DFT results

| Compound | Symmetry | Case | Functional | Remark | Formation energy [eV per atom] |
|---|---|---|---|---|---|
| SrZnSi2O6 | R-3 | - | HSE06 | - | -2.56 |
| HfSnMgN | Cmcm, orthorhombic | - | rVV10 | - | -0.16 |
| Ti4GeC2P | P-6m2, hexagonal | - | r²SCAN | - | -1.04 |
| WSnTe4 | Cm, monoclinic | - | r²SCAN+rVV10 | - | 0.12 |
| CuIn3As2S2 | P-4m2 | - | BEEF-vdW | - | -0.35 |
| ErCuO3 | R-3c, rhombohedral | - | SevenNet-0 (machine-learned potential) | not the ground state | -2.00 |
| Mn2GeI6 | C2/m, monoclinic | - | rVV10 | - | -0.72 |
| ordered GeSe0.25Te0.75 | Cm, monoclinic | - | LDA | - | -0.13 |
| Sn3CuAu2 | R-3c | - | rMS-RPBEl | doubtful: it includes the strain energy of another functional's geometry | -0.19 |
| RbGeCl3 | R-3, rhombohedral | - | r²SCAN | - | -1.45 |
| La4Zn2Mg | R-3m | - | r²SCAN | - | -0.16 |
| ordered Ba2.5Sr1.5CaZn | I4mm, tetragonal | I4mm order with 53% unlike pairs | HSE06 | doubtful: it includes the strain energy of another functional's geometry | -0.03 |
| Ir2CoAl3 | P4/mmm, tetragonal | - | LDA | doubtful: it includes the strain energy of another functional's geometry | -0.84 |
| HfZr2NbS8 | C222, orthorhombic | - | WC | - | -1.41 |
| ordered PtGe0.5Si0.5 | P4/nmm, tetragonal | - | LDA | - | -0.55 |
| CaAuGa | Pnma, orthorhombic | - | r²SCAN | - | -0.77 |